Simulation summary

tungsten carbide WC [P-6m2, No. 187], WC-type structure, in shear on (0001) along [1-100], other stresses relaxed / r2SCAN / distance between the W-C neighbours that the load stretches most (at 14% shear strain) 2.434 Å / distance between the W-C neighbours that the load stretches most (at 15.6% shear strain) 2.483 Å / distance between the W-C neighbours that the load stretches most (at 17.5% shear strain) 2.551 Å / distance between the W-C neighbours that the load stretches most (at 21% shear strain) 2.670 Å